DFT results

antipolar orthorhombic Pbca ZrO2 with a lanthanum cation fraction of 12.5% and a compensating oxygen-vacancy concentration of 3.12% of O sites (clamped to the polar phase's (111) plane at -2% biaxial strain, in its own lowest orientation, one quasi-random Zr28La4O62 cell) was studied in r2SCAN+rVV10, where its mean Bader net atomic charge on lanthanum equals 2.15 e, its mean Bader net atomic charge on zirconium equals 2.67 e and its mean Bader net atomic charge on oxygen equals -1.35 e.

HfO2:(La,V) in the polar Pca2₁ phase, on 3.12% and 3.12% of cation sites respectively (stress-free, one quasi-random Hf30LaVO64 cell) was studied in r2SCAN+rVV10, where its mean Bader net atomic charge on lanthanum equals 2.14 e, its mean Bader net atomic charge on hafnium equals 2.73 e, its mean Bader net atomic charge on vanadium equals 2.36 e and its mean Bader net atomic charge on oxygen equals -1.35 e.